First-principles data

1. La3Ni4Ga2 (space group C2/m), (010) surface, 6.3 Å film: vdW-DF2 (remark: doubtful: it includes the strain energy of another functional's geometry) γ_surf 0.87 J/m2
2. orthorhombic Cd4SSe2Te (space group Amm2, #38): vdW-DF-C09 (remark: doubtful: the gap is so narrow that the bands may be inverted) average electron effective mass 0.06 mₑ
3. trigonal TaNi2P2 (10-11) surface (space group P-3m1, #164), t_film = 13.8 Å: TM electron work function 4.53 eV
4. monoclinic CdHg7Te8 (space group Cm, #8), Sb_{Te} (site 3 of 8), 1 out of 24: PBEsol substitution energy 0.80 eV